{"compound": "Rh adatom on Zn/Rh(111) at a precoverage of 11.9 Zn per nm²", "system": "surface cell area 1.01 nm²", "method": "optB88-vdW//rev-vdW-DF2", "remark": "the same calculation in rev-vdW-DF2 missed its lab check on clean surfaces", "ΔE_form vs. Rh(s) [eV]": 0.20, "adsorption energy difference from the bare surface (positive if weaker) [eV]": -1.28}
{"compound": "NH2 on Ir(111) with 2.5 Me-amd nm⁻² preadsorbed", "system": "1.61 nm² cell, Me-amd: N,N'-dimethylacetamidinate", "method": "RPBE//rev-vdW-DF2", "remark": "the same calculation in rev-vdW-DF2 missed its lab check on clean surfaces", "E_f (vs. NH3(g), H2(g)) [eV]": 0.29}
{"compound": "SiHCl2* on Co/Si-terminated CoSi(100) precovered with 3.4 CO/nm²", "system": "surface cell area 1.17 nm²", "method": "rev-vdW-DF2", "remark": "this method missed its lab check on clean surfaces", "E_form (ref. HCl(g), SiH4(g), H2(g)) [eV]": -3.06, "adsorption energy difference from the bare surface (positive if weaker) [eV]": 0.05}
{"compound": "an As vacancy near the interface of pseudomorphic Al0.25Ga0.75As on GaAs(001)", "system": "3.5 Å into the GaAs from interface 1, at a site bonded to 4 Ga, Fermi level at the VBM of GaAs, against grey As", "method": "r²SCAN", "remark": "one site in one model; the defect moves or rebonds away from this site; not converged with the cell's size; not checked against measurements", "formation energy, charge state -2 [eV]": 4.90, "formation energy, charge state -3 [eV]": 5.40}
{"compound": "atomic H adsorbed on Al/Ni-terminated NiAl(110) precovered with 1.2 iPr-dad per nm²", "system": "1.64 nm² cell, iPr-dad: 1,4-diisopropyl-1,4-diazabutadiene", "method": "RPBE//rev-vdW-DF2", "remark": "the same calculation in rev-vdW-DF2 missed its lab check on clean surfaces", "ΔE_form, H2(g) reference [eV]": -0.17}
{"compound": "SiHI2 adsorbed on Si-terminated TaSi2(10-12) precovered with 7.9 Br per nm²", "system": "surface cell area 1.53 nm²", "method": "optB88-vdW//rev-vdW-DF2", "remark": "the same calculation in rev-vdW-DF2 missed its lab check on clean surfaces; the surface itself rearranges; the layer has a lower arrangement that the search missed; may include a further rebuilding of the surface", "E_form (ref. HI(g), SiH4(g), H2(g)) [eV]": -1.11}
{"compound": "CH2CHCH adsorbed on Si-terminated NiSi2(111) precovered with 7.8 O per nm²", "system": "surface cell area 1.15 nm²", "method": "RPBE//rev-vdW-DF2", "remark": "the same calculation in rev-vdW-DF2 missed its lab check on clean surfaces; the surface itself rearranges; the layer rearranges into a lower form than its reference; the layer has a lower arrangement that the search missed; the search may have missed a lower arrangement of the layer; may include a further rebuilding of the surface", "E_f (vs. CH4(g), H2(g)) [eV]": 4.95, "adsorption energy difference from the bare surface (positive if weaker) [eV]": 1.39}
{"compound": "interstitial O in amorphous In-Zn-O with an In/Zn atomic ratio of 1/3", "system": "at a site where it rests at charge 0 as a peroxide ion, with O bonded to Zn at 1.94 Å, Zn at 2.09 Å, In at 2.42 Å, and O bonded to Zn at 2.01 Å, In at 2.16 Å, Zn at 2.50 Å, Fermi level at the conduction band minimum, against ½O2", "method": "HSE", "remark": "a learned potential made the glass; not checked against measurements, and a related check on crystals missed; one site in one model", "formation energy of the defect in the -2 charge state [eV]": 0.15}
{"compound": "SiH2CH3 at the Si-terminated (111) surface of CoSi2 precovered by 0.7 iPr-dad per nm²", "system": "1.49 nm² cell, iPr-dad: 1,4-diisopropyl-1,4-diazabutadiene", "method": "RPBE//rev-vdW-DF2", "remark": "the same calculation in rev-vdW-DF2 missed its lab check on clean surfaces", "E_form (ref. CH4(g), SiH4(g), H2(g)) [eV]": 0.06}
{"compound": "Hf(CH3O)(MeCp)2 adsorbed on Si-terminated HfSi(210) (axes b < c < a)", "method": "optB88-vdW//rev-vdW-DF2", "remark": "the same calculation in rev-vdW-DF2 missed its lab check", "formation energy taking Hf(s), CH4(g), H2O(g) and H2(g) as the reference states [eV]": 8.29}
{"compound": "CHCHCHC adsorbed on tetragonal MoSi2(110) with mixed Mo/Si termination", "method": "r2SCAN+rVV10//rev-vdW-DF2", "remark": "the same calculation in rev-vdW-DF2 missed its lab check", "E_f (vs. CH4(g), H2(g)) [eV]": 4.27}
{"compound": "Zr(CH3)Cp adsorbed on Al-terminated D023-ZrAl3(110)", "method": "r2SCAN+rVV10//rev-vdW-DF2", "remark": "the same calculation in rev-vdW-DF2 missed its lab check", "formation energy, ΔE_form, using solid Zr, CH4 gas and H2 gas as references [eV]": 4.26}